{"compound": "Ga2ZnGeN4", "space_group": "Pmn2_1, No. 31", "method": "r2SCAN+rVV10", "wavenumber of the most intense Raman band [cm-1]": 566, "absolute Raman efficiency of the dominant line at wavenumbers greater than 50 cm⁻¹ [10⁻⁹ per cm and steradian]": 78.8, "Raman efficiency summed over all non-longitudinal modes above 50 cm⁻¹ [10⁻⁹ per cm and steradian]": 261.8, "integrated intensity of the strongest Raman peak relative to the total above 50 cm⁻¹ (LO modes excluded) [%]": 30, "frequency of the highest optical mode at q = 0 neglecting LO–TO splitting [cm-1]": 758}
{"compound": "PdNaSb", "space_group": "F-43m, No. 216", "method": "r²SCAN", "solar absorptance of a flat surface [%]": 25, "plasmonic FOM (−Re ε/Im ε) at 633 nm": 3.78, "power reflection coefficient at 633 nm [%]": 85, "visible light transmittance of a film 10 nm thick [%]": 74, "absolute reflectance anisotropy between polarizations at 633 nm [points]": 0, "ratio of the two largest principal plasma energies (smaller/larger)": 1}
{"compound": "Cs2TeO4", "space_group": "Pnma, No. 62", "method": "r2SCAN+rVV10", "net magnetization [Bohr magnetons per atom]": 0.00}
{"compound": "MgPd6SnB", "space_group": "F-43m", "method": "PBEsol, Reuss's bound at 300 K", "Reuss-averaged bulk modulus at room temperature (PBEsol) [GPa]": 158.6}
{"compound": "PbF2", "space_group": "P6_3mc, No. 186", "method": "r2SCAN, of the electrons alone, at long wavelengths", "refractive index": 1.823, "birefringence δ": 0.033, "experimental value": "PbF2 (phase not stated): refractive index = 1.78"}
{"compound": "VTaC2", "space_group": "R-3m, No. 166", "method": "GGA-PBEsol", "computed band gap [eV]": 0.00}
{"compound": "GaMg3H", "space_group": "Pm-3m, No. 221", "method": "r²SCAN", "volume per atom [Å³ per atom]": 16.0}
{"compound": "PbCdNa", "space_group": "P4/nmm, No. 129", "method": "linear response in PBEsol", "total EPC strength": 0.42}